## tetragonal CaIr2Al3 (space group P4/mmm, No. 123)
r2SCAN meta-GGA results
E_form: -0.72 eV per atom